Computed values

When the reaction MoCl5* + SiH3* → MoCl4* + SiH3Cl* on Mo(110) is calculated with harmonic transition-state theory on optB88-vdW//rev-vdW-DF2 (remark: the same calculation in rev-vdW-DF2 missed its lab check on barriers; only an estimate, as no saddle converged; further bonds break past the saddle), the log10 of the forward rate coefficient in s⁻¹ per surface site at 200 °C, for unit coverages of the reactants is 6.3, the log10 of the forward rate coefficient in s⁻¹ per surface site at 300 °C, for unit coverages of the reactants is 7.3, the log10 of the forward rate coefficient in s⁻¹ per surface site at 400 °C, for unit coverages of the reactants is 8.1 and the log10 kb (s⁻¹ per site, unit coverages) at 300 °C is 3.7.

We ran ωB97M-V//r²SCAN+rVV10 on AlMe2Cl adsorbed on bare bixbyite Y2O3(111) (coverage 0.52 per nm², intact) (remark: not checked against measurements; partly dissociated, with a bond stretched by over 18%) and found that its adsorption energy relative to ½ [AlMe2Cl]2 is -3.06 eV.